Computed values

| formula | space group | system | method | remark | result |
|---|---|---|---|---|---|
| Co3Al4 | I4/mmm, no. 139 | +1.5% (001) biaxial strain, out-of-plane dimension fixed | HSE06 | - | density of states N(E) averaged over approximately EF ± 0.2 eV 0.172 states/eV per atom; spin polarization ratio near the Fermi energy 27.87 %; highest spin magnetic moment among all atomic sites 1.672 μB |
| Ru2NiGa2 | I4mm, no. 107 | constrained to the Ru2NiAl2 lattice | r²SCAN | - | density of states N(E) averaged over approximately EF ± 0.2 eV 1.134 states/eV per atom |
| Ta2CoAl4 | Cm, no. 8 | - | LDA | - | density of states N(E) averaged over approximately EF ± 0.2 eV 0.584 states/eV per atom; spin polarization ratio near the Fermi energy -5.62 %; highest spin magnetic moment among all atomic sites 0.252 μB |
| Co2Ni3 | C2/m, no. 12 | - | AM05 | - | density of states N(E) averaged over approximately EF ± 0.2 eV 1.180 states/eV per atom; spin polarization ratio near the Fermi energy -72.63 %; highest spin magnetic moment among all atomic sites 1.657 μB |
| AgNiS2 | P63/mmc | - | LDA | doubtful | density of states N(E) averaged over approximately EF ± 0.2 eV 0.602 states/eV per atom |
| Ru2Si | Fm-3m, no. 225 | - | HSEsol | - | density of states N(E) averaged over approximately EF ± 0.2 eV 0.808 states/eV per atom; avg. Fermi velocity vF 6.589 10⁵ m/s |
| Ni3Ga | I4/mmm, no. 139 | -0.75% uniaxial strain parallel to [110] | HSE06 | - | density of states N(E) averaged over approximately EF ± 0.2 eV 0.474 states/eV per atom; avg. Fermi velocity vF 4.573 10⁵ m/s; energy difference ΔE with respect to the unstrained lattice 0.258 meV per atom; uniaxial stress (tension positive) -1.007 GPa |
| MgZnLa2Ge2 | Immm | - | r2SCAN+SOC | - | density of states N(E) averaged over approximately EF ± 0.2 eV 0.469 states/eV per atom |
| TaZn | P4/nmm, no. 129 | - | HSE06 | - | density of states N(E) averaged over approximately EF ± 0.2 eV 0.628 states/eV per atom; avg. Fermi velocity vF 5.518 10⁵ m/s |
| MnRu2Co3 | C2/m, no. 12 | constrained to the MnFe2Co3 lattice | HSE06 | - | density of states N(E) averaged over approximately EF ± 0.2 eV 0.413 states/eV per atom; spin polarization ratio near the Fermi energy -12.19 %; highest spin magnetic moment among all atomic sites 3.393 μB |
| HfWMn4 | F-43m | - | AM05 | doubtful: the average over energy may be far from the value at the Fermi level itself, and can even change the other way | density of states N(E) averaged over approximately EF ± 0.2 eV 1.642 states/eV per atom |
| NbMoW5 | Cm, no. 8 | +1.5% biaxial strain parallel to (001) | r²SCAN | - | density of states N(E) averaged over approximately EF ± 0.2 eV 0.382 states/eV per atom; energy difference ΔE with respect to the unstrained lattice 10.27 meV per atom; mean in-plane normal stress in the tension-positive convention 7.009 GPa |
| YNi2P2 | P4/nmm | - | r²SCAN | - | density of states N(E) averaged over approximately EF ± 0.2 eV 0.320 states/eV per atom |
| Ti6ScInN2 | P4/mmm | - | PBEsol | doubtful: the average over energy may be far from the value at the Fermi level itself, and can even change the other way | density of states N(E) averaged over approximately EF ± 0.2 eV 0.916 states/eV per atom |
| Sc4InSeS2 | P2/m | - | r2SCAN+rVV10 | - | density of states N(E) averaged over approximately EF ± 0.2 eV 0.457 states/eV per atom |
| CuAl5 | P-3m1, no. 164 | - | WC | - | density of states N(E) averaged over approximately EF ± 0.2 eV 0.409 states/eV per atom |
| PdCuAsO | P4/nmm, no. 129 | - | LDA | - | density of states N(E) averaged over approximately EF ± 0.2 eV 0.522 states/eV per atom |
| Fe3N2 | I4/mmm | - | OFR2 | - | density of states N(E) averaged over approximately EF ± 0.2 eV 0.737 states/eV per atom; spin polarization ratio near the Fermi energy -37.33 %; highest spin magnetic moment among all atomic sites 2.318 μB |
| Zr4InCdC2 | P-6m2, no. 187 | - | LAK | - | density of states N(E) averaged over approximately EF ± 0.2 eV 0.454 states/eV per atom |
| ScTe | P63/mmc, no. 194 | - | r²SCAN | - | density of states N(E) averaged over approximately EF ± 0.2 eV 0.596 states/eV per atom |
| MoWCoAl6 | P2, no. 3 | - | vdW-DF-cx | - | density of states N(E) averaged over approximately EF ± 0.2 eV 0.526 states/eV per atom |
| HfFe2Al | Fm-3m, no. 225 | - | PBEsol+SOC | - | density of states N(E) averaged over approximately EF ± 0.2 eV 1.032 states/eV per atom; highest spin magnetic moment among all atomic sites 0.501 μB; maximum absolute site-resolved orbital moment m_orb 0.024 μB |
| Zr6CrSb2 | P-62m | - | PBEsol | - | density of states N(E) averaged over approximately EF ± 0.2 eV 0.895 states/eV per atom; Hill shear modulus 50.92 GPa; Young's modulus (Voigt–Reuss–Hill average) 133.8 GPa; elastic stiffness constant C11 183.1 GPa; elastic stiffness constant C12 110.5 GPa; elastic stiffness constant C13 82.89 GPa |
| Ag5Cu3 | P2/m, no. 10 | +1.6% biaxial strain parallel to (001) | r2SCAN+SOC | - | density of states N(E) averaged over approximately EF ± 0.2 eV 0.300 states/eV per atom |